Calculated properties

[r2SCAN+rVV10+SOC] (100) Al1 Hf6 Mo1 surface (I4/mmm, #139), slab thickness = 11.3 Å: density of states within about 0.2 eV of the Fermi energy = 0.859 states/eV per atom
[LC-ωPBE] zincblende mercury selenide (F-43m, #216), Sn-for-Se substitution, 12.5% Sn doping: calculated energy gap between occupied and unoccupied states = 0.000 eV
[DFT-HSE06] (100) Ba1 F1 La1 S2 surface (P4/nmm, #129), slab thickness = 4.2 Å: E_vac − E_CBM = 2.88 eV
[DFT-r2SCAN] Cs3 F1 H2 (P-3m1, #164), neutral vacancy on the F sublattice, 24-atom host supercell: calculated maximum gap around the Fermi energy = 2.156 eV, calculated energy gap between occupied and unoccupied states = 0.523 eV
[DFT-r2SCAN] Be1 Cr1 S7 Y3 (P63, #173), neutral Cu interstitial, supercell size: 24 atoms, reference: pure elements (remark: not the ground state): E_form = 0.81 eV
[PET-OMat-S (machine-learned potential)] (010) double perovskite Ca2FeMoO6 surface, slab thickness = 5.5 Å: γ_surf = 0.91 J/m²
[DFT-PBEsol] CaYCuSTe2 (Cmcm), Na substituting for Ca, 1 in 6: calculated maximum gap around the Fermi energy = 0.269 eV, calculated energy gap between occupied and unoccupied states = 0.000 eV
[DFT-HSE06] Pd1 Tl1 Yb1 (P31m, #157), Ga-for-Tl substitution, on 1 of 9 sublattice sites: density of states within about 0.4 eV of the Fermi energy = 0.410 states/eV per atom